DFT results

We ran GGA-PBEsol on MoZn3O6 (R3) (under biaxial strain of -2% in the (0001) plane) and found that its strain energy per atom is 7.811 meV atom⁻¹ and its average of the two in-plane principal stresses (tension taken as positive) is -6.011 GPa.

We ran rev-vdW-DF2 on AlCuNi2 (I4/mmm) (under biaxial strain of +0.5% in the (001) plane) and found that its electronic density of states near the Fermi level (within about 0.2 eV) is 0.318 states/eV per atom, its avg. Fermi velocity vF is 6.943 10⁵ m/s, its strain energy per atom is 0.177 meV atom⁻¹ and its average of the two in-plane principal stresses (tension taken as positive) is 0.684 GPa.